Simulation summary

An In atom (bonded to 5 O and 1 H; to 5 O without the defect; 2.15 Å from the defect) at an O vacancy holding one H (charge -1; as H on metal; the missing O was bonded to 1 In, 1 Ga and 1 Zn; nearest metals Zn at 1.8 Å, In at 2.4 Å, Ga at 2.8 Å, In at 2.9 Å and Zn at 3.0 Å) in low-density amorphous InGaZnO4 (5.53 g/cm³) was studied in r²SCAN (remark: such values missed their lab check, which had only other elements; a learned potential made the glass; metals trap two of the electrons, and in HSE06 such forms are almost never as stable as charge +1; includes a lasting rearrangement of the glass), where its C_Q(¹¹⁵In) equals 174 MHz and its quadrupolar asymmetry parameter ηQ equals 0.80.